DFT results

Crystal  Symmetry  Case  experimental value  Functional  Remark  Result
triclinic Hf<sub>3</sub>V<sub>2</sub>Se<sub>10</sub>  P-1  -  -  rVV10  -  unit-cell edge length a 3.663 Å; b-axis lattice constant 8.844 Å; length of lattice vector c 11.48 Å
orthorhombic Co<sub>3</sub>Pt<sub>13</sub>  Amm2  -  -  r2SCAN meta-GGA  -  unit-cell edge length a 5.457 Å; b-axis lattice constant 9.141 Å; length of lattice vector c 9.468 Å
wurtzite cadmium selenide  P6<sub>3</sub>mc  -  a = 6.05 Å  r2SCAN meta-GGA  -  unit-cell edge length a 4.343 Å; length of lattice vector c 7.084 Å
cubic K<sub>4</sub>AuCl<sub>3</sub>  Pm-3m  point defect S<sub>Cl</sub>, 1 in 12  -  r2SCAN meta-GGA  -  unit-cell edge length a 6.405 Å; average distance from the impurity site to the 6 nearest atoms 3.240 Å; relative change in volume per atom 0.465 %
tetragonal Fe<sub>2</sub>CoPd<sub>9</sub>  P4/mmm  point defect Ni<sub>Co</sub>, 1 in 4  -  r2SCAN meta-GGA  doubtful: the run may have ended in a false, metastable or unconverged electronic or spin state  unit-cell edge length a 3.861 Å; length of lattice vector c 11.53 Å; average distance from the impurity site to the 12 nearest atoms 2.732 Å
cubic Pd<sub>2</sub>CuAs  Fm-3m  point defect Li<sub>Cu</sub>, 1 in 8  -  r2SCAN meta-GGA  -  unit-cell edge length a 6.125 Å; average distance from the impurity site to the 8 nearest atoms 2.681 Å; relative change in volume per atom -0.050 %
tetragonal ScNbPd<sub>14</sub>  P4/mmm  -  -  r2SCAN meta-GGA  -  unit-cell edge length a 5.557 Å; length of lattice vector c 7.888 Å
Ta24MoW11  Cm  -  -  r2SCAN meta-GGA  -  unit-cell edge length a 13.75 Å; b-axis lattice constant 9.708 Å; length of lattice vector c 10.35 Å